Calculated properties

Task: estimate the PET-OMat-S (machine-learned potential) result for Au$_4$Ga in I$\bar{4}$2m.
Answer: formation energy -0.04 eV/atom

Q: What does HSE give for Sr2CoAuIn4 in Amm2?
A: The computed E$_{gap}$ is 0.00 eV.

Q: What does HSE give for W$_2$VO$_6$ in P4$_2$/mnm (remark: without LO-TO splitting)?
A: The top zone-centre optical mode is 894 cm^-1.

Task: estimate the vdW-DF-cx result for In2YAl2N5 in I-4m2.
Answer: computed E$_{gap}$ 0.99 eV

Task: estimate the vdW-DF2 result for Pb$_2$LaNbO$_6$ in C2/m.
Answer: computed E$_{gap}$ 1.93 eV

Task: estimate the HSE result for TaCu$_3$ in Pmmn.
Answer: computed E$_{gap}$ 0.00 eV

Q: What does MACE-MPA-0 (machine-learned potential) give for ordered ScTa$_{0.5}$Nb$_{0.5}$O$_4$ in Pnc2 (remark: without LO-TO splitting)?
A: The top zone-centre optical mode is 813 cm^-1.

Q: What does PET-OMat-S (machine-learned potential) give for ordered Mg$_{0.1}$Hg$_{0.1}$Zn$_{0.8}$Se$_{0.6}$Te$_{0.4}$ in C2?
A: The lowest Γ-point phonon frequency excluding acoustic modes (imaginary reported as negative) is 28.38 cm^-1.